Computed values

optPBE-vdW run on Al2As3B [No. 44], (010) slab, 22.8 Å thick finished: surface energy = 1.05 J/m2
r2SCAN run on Sc5PSe4 [I4/m], (100) surface, 8.5 Å film finished: mean distance to the nearest neighbour = 2.579 Å, distance between the film's outermost nuclei = 7.995 Å, shortest distance between two atoms = 2.511 Å
r²SCAN+rVV10 run on Li2AgMnCl6 [P1], neutral Mn-on-Li antisite (site 2 of 2), 30-atom cell, from the pure elements (remark: doubtful: it includes the strain energy of another functional's geometry) finished: defect formation energy = -0.02 eV
PBEsol run on HNiOF [R3m], neutral H vacancy, 28-atom cell, from the pure elements finished: defect formation energy = 1.99 eV
PET-OMat-S (machine-learned potential) run on I6MnRb2 [No. 225] finished: bulk modulus = 8 GPa
HSE06 run on Pb4SSe2Te [No. 10], neutral lead-on-tellurium antisite defect, relative to the pure elements, supercell of 32 atoms (remark: doubtful: it includes the strain energy of another functional's geometry) finished: defect formation energy = 2.81 eV
PBEsol+DMFT run on In15V [No. 71], closely spaced dopants finished: largest lasting moment of a d shell in the paramagnet = 3.304 μB, largest instantaneous moment of a d shell = 3.512 μB
r2SCAN run on Ca5Sr3 [No. 166], (11-20) slab, 8.0 Å thick finished: surface energy = 0.49 J/m2